First-principles data

At the binary-encounter-Bethe (BEB) theory on Hartree-Fock orbitals with an ωB97M-V threshold level, gaseous ZnCl(OEt) (name: chloro(ethoxo)zinc) (remark: not checked against measurements) shows a Maxwellian EII rate coefficient at kT_e = 2 eV of 2e-16 m³/s, a Maxwellian EII rate coefficient at kT_e = 3 eV of 1.8e-15 m³/s, a Maxwellian EII rate coefficient at kT_e = 5 eV of 1.3e-14 m³/s and a Maxwellian EII rate coefficient at kT_e = 10 eV of 7.6e-14 m³/s.

At the binary-encounter-Bethe (BEB) theory on Hartree-Fock orbitals with an ωB97M-V threshold level, gaseous RuH2Cl2 (name: dichlorodihydridoruthenium) (remark: not checked against measurements; Hartree-Fock's electronic state may differ from DFT's) shows a Maxwellian EII rate coefficient at kT_e = 2 eV of 2e-16 m³/s, a Maxwellian EII rate coefficient at kT_e = 3 eV of 1.9e-15 m³/s, a Maxwellian EII rate coefficient at kT_e = 5 eV of 1.4e-14 m³/s and a Maxwellian EII rate coefficient at kT_e = 10 eV of 7.8e-14 m³/s.

According to binary-encounter-Bethe (BEB) theory on Hartree-Fock orbitals with an ωB97M-V threshold, gaseous NHCl (name: chlorohydridonitrogen) (remark: not checked against measurements) has a Maxwellian EII rate coefficient at kT_e = 2 eV of 7.6e-17 m³/s, a Maxwellian EII rate coefficient at kT_e = 3 eV of 7.5e-16 m³/s, a Maxwellian EII rate coefficient at kT_e = 5 eV of 5.6e-15 m³/s and a Maxwellian EII rate coefficient at kT_e = 10 eV of 3.2e-14 m³/s.

At the binary-encounter-Bethe (BEB) theory on Hartree-Fock orbitals with an ωB97M-V threshold level, gaseous AgI (name: silver monoiodide) (remark: not checked against measurements; its ionization threshold is unsure; Hartree-Fock's electronic state may differ from DFT's) shows a Maxwellian EII rate coefficient at kT_e = 2 eV of 1.1e-15 m³/s, a Maxwellian EII rate coefficient at kT_e = 3 eV of 6.2e-15 m³/s, a Maxwellian EII rate coefficient at kT_e = 5 eV of 2.9e-14 m³/s and a Maxwellian EII rate coefficient at kT_e = 10 eV of 1.1e-13 m³/s.

At the binary-encounter-Bethe (BEB) theory on Hartree-Fock orbitals with an ωB97M-V threshold level, gaseous IrH(CO)3 (name: tricarbonylhydridoiridium) (remark: not checked against measurements; Hartree-Fock's electronic state may differ from DFT's) shows a Maxwellian EII rate coefficient at kT_e = 2 eV of 4e-16 m³/s, a Maxwellian EII rate coefficient at kT_e = 3 eV of 2.8e-15 m³/s, a Maxwellian EII rate coefficient at kT_e = 5 eV of 1.7e-14 m³/s and a Maxwellian EII rate coefficient at kT_e = 10 eV of 8.6e-14 m³/s.

At the binary-encounter-Bethe (BEB) theory on Hartree-Fock orbitals with an ωB97M-V threshold level, gaseous InMe3(thf) (name: trimethyl(tetrahydrofuran)indium) (remark: not checked against measurements) shows a Maxwellian EII rate coefficient at kT_e = 2 eV of 8e-16 m³/s, a Maxwellian EII rate coefficient at kT_e = 3 eV of 5.4e-15 m³/s, a Maxwellian EII rate coefficient at kT_e = 5 eV of 3.2e-14 m³/s and a Maxwellian EII rate coefficient at kT_e = 10 eV of 1.7e-13 m³/s.

According to binary-encounter-Bethe (BEB) theory on Hartree-Fock orbitals with an ωB97M-V threshold, gaseous MoCl3(OiPr) (name: trichloro(isopropoxo)molybdenum) (remark: not checked against measurements; Hartree-Fock's electronic state may differ from DFT's) has a Maxwellian EII rate coefficient at kT_e = 2 eV of 3.2e-16 m³/s, a Maxwellian EII rate coefficient at kT_e = 3 eV of 3e-15 m³/s, a Maxwellian EII rate coefficient at kT_e = 5 eV of 2.3e-14 m³/s and a Maxwellian EII rate coefficient at kT_e = 10 eV of 1.3e-13 m³/s.

According to binary-encounter-Bethe (BEB) theory on Hartree-Fock orbitals with an ωB97M-V threshold, gaseous GaH(OMe) (name: hydrido(methoxo)gallium) (remark: not checked against measurements) has a Maxwellian EII rate coefficient at kT_e = 2 eV of 3.1e-16 m³/s, a Maxwellian EII rate coefficient at kT_e = 3 eV of 2e-15 m³/s, a Maxwellian EII rate coefficient at kT_e = 5 eV of 1.1e-14 m³/s and a Maxwellian EII rate coefficient at kT_e = 10 eV of 5.4e-14 m³/s.

According to binary-encounter-Bethe (BEB) theory on Hartree-Fock orbitals with an ωB97M-V threshold, gaseous Te(SiMe3)Cl (name: chloro(trimethylsilyl)tellurium) (remark: not checked against measurements) has a Maxwellian EII rate coefficient at kT_e = 2 eV of 9.1e-16 m³/s, a Maxwellian EII rate coefficient at kT_e = 3 eV of 5.9e-15 m³/s, a Maxwellian EII rate coefficient at kT_e = 5 eV of 3.3e-14 m³/s and a Maxwellian EII rate coefficient at kT_e = 10 eV of 1.5e-13 m³/s.

At the binary-encounter-Bethe (BEB) theory on Hartree-Fock orbitals with an ωB97M-V threshold level, gaseous TeO2Br (name: bromodioxotellurium) (remark: not checked against measurements; its ionization threshold is unsure) shows a Maxwellian EII rate coefficient at kT_e = 2 eV of 1.6e-16 m³/s, a Maxwellian EII rate coefficient at kT_e = 3 eV of 1.6e-15 m³/s, a Maxwellian EII rate coefficient at kT_e = 5 eV of 1.1e-14 m³/s and a Maxwellian EII rate coefficient at kT_e = 10 eV of 6.3e-14 m³/s.

According to binary-encounter-Bethe (BEB) theory on Hartree-Fock orbitals with an ωB97M-V threshold, gaseous Si(SiH3)Cl2 (name: dichloro(silyl)silicon) (remark: not checked against measurements) has a Maxwellian EII rate coefficient at kT_e = 2 eV of 4.3e-16 m³/s, a Maxwellian EII rate coefficient at kT_e = 3 eV of 3.1e-15 m³/s, a Maxwellian EII rate coefficient at kT_e = 5 eV of 2e-14 m³/s and a Maxwellian EII rate coefficient at kT_e = 10 eV of 1e-13 m³/s.

According to binary-encounter-Bethe (BEB) theory on Hartree-Fock orbitals with an ωB97M-V threshold, gaseous IrBr4 (name: iridium tetrabromide) (remark: not checked against measurements; its ionization threshold is unsure; Hartree-Fock's electronic state may differ from DFT's; a ground state's spin is unsure) has a Maxwellian EII rate coefficient at kT_e = 2 eV of 4.6e-16 m³/s, a Maxwellian EII rate coefficient at kT_e = 3 eV of 4.1e-15 m³/s, a Maxwellian EII rate coefficient at kT_e = 5 eV of 2.8e-14 m³/s and a Maxwellian EII rate coefficient at kT_e = 10 eV of 1.4e-13 m³/s.